formula, space group, case, functional, calculated band gap E_g [eV], measured
monoclinic IrPt2S6, "C2/m, No. 12", "2D sheet, 2 layers", HSE06+D3(BJ), 0.00, -
Ca2SnTe3, P-3m1, "(11-20) surface, 11.1 Å film", HISS, 1.37, -
InGa4As5, I-4m2, "(100) surface, 4.1 Å film", HISS+SOC, 2.25, "Ga0.8In0.2As (alloy, F-43m): band gap = 1.13 eV (film, 300 K, direct, epitaxial single crystal on (100) GaAs, n = 1e17 to 1e18 cm-3, electroreflectance)"
hexagonal TiNb2C, "P63/mmc, No. 194", "(10-10) surface plane, 13.3 Å film", vdW-DF, 0.00, -